DFT-r2SCAN run on NdPd2Si in Pnma finished: root-mean-square Fermi velocity = 0.31 ×10⁶ m/s, ω_log = 11 meV, ħω̄_2 = 17 meV, product λ⟨ω²⟩ of electron-phonon coupling strength and mean-square phonon energy = 130 meV², phonon energy ħω where cumulative λ(ω) reaches λ/2 = 11 meV, highest phonon energy ħω_max = 40 meV
DFT-r2SCAN run on Sr2PdPt3Al4 in P-4m2 finished: root-mean-square Fermi velocity = 0.58 ×10⁶ m/s, ω_log = 10 meV, ħω̄_2 = 17 meV, product λ⟨ω²⟩ of electron-phonon coupling strength and mean-square phonon energy = 130 meV², phonon energy ħω where cumulative λ(ω) reaches λ/2 = 9.2 meV, highest phonon energy ħω_max = 39 meV
PBEsol + SOC run on cubic ThMg2 in Fd-3m, no. 227 finished: root-mean-square Fermi velocity = 0.37 ×10⁶ m/s, ω_log = 7.8 meV, ħω̄_2 = 12 meV, product λ⟨ω²⟩ of electron-phonon coupling strength and mean-square phonon energy = 64 meV², phonon energy ħω where cumulative λ(ω) reaches λ/2 = 7.0 meV, highest phonon energy ħω_max = 43 meV
DFT-r2SCAN run on trigonal Mg2ZrN2 in P-3m1, no. 164 finished: root-mean-square Fermi velocity = 0.60 ×10⁶ m/s, ω_log = 38 meV, ħω̄_2 = 46 meV, product λ⟨ω²⟩ of electron-phonon coupling strength and mean-square phonon energy = 690 meV², phonon energy ħω where cumulative λ(ω) reaches λ/2 = 44 meV, highest phonon energy ħω_max = 74 meV
DFT-r2SCAN run on A15 Nb3Rh finished: root-mean-square Fermi velocity = 0.44 ×10⁶ m/s, ω_log = 18 meV, ħω̄_2 = 19 meV, product λ⟨ω²⟩ of electron-phonon coupling strength and mean-square phonon energy = 150 meV², phonon energy ħω where cumulative λ(ω) reaches λ/2 = 17 meV, highest phonon energy ħω_max = 36 meV
PBEsol + SOC run on rhombohedral SnP3 in R-3m, no. 166 finished: root-mean-square Fermi velocity = 0.60 ×10⁶ m/s, ω_log = 18 meV, ħω̄_2 = 25 meV, product λ⟨ω²⟩ of electron-phonon coupling strength and mean-square phonon energy = 280 meV², phonon energy ħω where cumulative λ(ω) reaches λ/2 = 17 meV, highest phonon energy ħω_max = 50 meV
DFT-r2SCAN run on LaCu in Pnma finished: root-mean-square Fermi velocity = 0.32 ×10⁶ m/s, ω_log = 8.1 meV, ħω̄_2 = 9.8 meV, product λ⟨ω²⟩ of electron-phonon coupling strength and mean-square phonon energy = 44 meV², phonon energy ħω where cumulative λ(ω) reaches λ/2 = 8.3 meV, highest phonon energy ħω_max = 19 meV
DFT-r2SCAN run on cubic IrSn2 in Fm-3m, no. 225 finished: root-mean-square Fermi velocity = 0.85 ×10⁶ m/s, ω_log = 11 meV, ħω̄_2 = 14 meV, product λ⟨ω²⟩ of electron-phonon coupling strength and mean-square phonon energy = 92 meV², phonon energy ħω where cumulative λ(ω) reaches λ/2 = 13 meV, highest phonon energy ħω_max = 22 meV